DFT results

rev-vdW-DF2 run on RuOF adsorbed on Ru(0001) precovered with 3.9 O per nm², 1.02 nm² cell finished: shortest bond from adsorbate Ru to surface Ru = 2.34 Å, shortest bond from adsorbate O to surface Ru = 2.00 Å, Ru-F bond length within the adsorbate = 1.87 Å, Ru-O bond length within the adsorbate = 1.94 Å